Simulation summary

compound & space group & system & method & electron affinity [eV] & experiment \\
\hline
Ga$_{4}$InAsSb$_{4}$ & Cm & (0 1 0) face, 8.6 Å film & HSE & 3.72 & - \\
CdSbO$_{2}$Cl & P2$_{1}$/m & (0 1 0) face, 6.0 Å film & GGA-PBEsol & 3.29 & - \\
BaIrPtO6 & P312 & (11-20) surface, 7.9 Å film & GGA-PBEsol & 5.43 & - \\
titanium(II) bromide (TiBr$_{2}$) & C2/m & sheet, 3 layers & LDA & 4.26 & - \\
AuLiH$_{2}$ & R-3m & (10-10) face, 9.1 Å film & r²SCAN & 3.86 & - \\
alpha-cristobalite germanium oxide & - & (0 0 1) face, 9.0 Å film & GGA-PBEsol & 5.91 & - \\
LaH2Cl & R-3m & sheet, 2 layers & LDA & 4.22 & - \\
AlGa$_{2}$InO$_{6}$ & C2/c & (0 1 0) face, 9.0 Å film & r2SCAN+rVV10 & 5.12 & - \\
Ca4O3F2 & C2/m & (001) surface, 14.3 Å film & r2SCAN+D4 & 0.82 & - \\
antifluorite Rb2O & Fm-3m & (110) surface, 14.2 Å film & r²SCAN & 0.97 & - \\
Mg$_{5}$S$_{4}$Se & I4/mmm & (1 0 0) face, 5.6 Å film & GGA-PBEsol & 4.07 & - \\
tin monotelluride (SnTe) & Pnma & sheet, 2 layers & r2SCAN+rVV10 & 3.56 & SnTe (cubic, Fm-3m): electron affinity 4.5 eV (298 K) \\